Computed values

| formula | system | functional | remark | energy referenced to the wurtzite polymorph [meV per formula unit] |
|---|---|---|---|---|
| Si/C co-substituted zinc-blende AlN with cation-site Si and anion-site C fractions of 8.33% and 8.33% respectively | stress-free, one quasi-random Al44Si4C4N44 cell | DFT-r2SCAN | not checked against measurements | 34.7 |
| zinc blende ZnO with Na on 16.7% of the cation sites and In on 16.7% of the cation sites | stress-free, one quasi-random Zn32Na8In8O48 cell | DFT-PBEsol | not checked against measurements | 5.3 |
| zinc blende Al0.75Sc0.25N:P with P on 2.08% of anion sites | stress-free, one quasi-random Al36Sc12PN47 cell | DFT-PBEsol | not checked against measurements | 93.8 |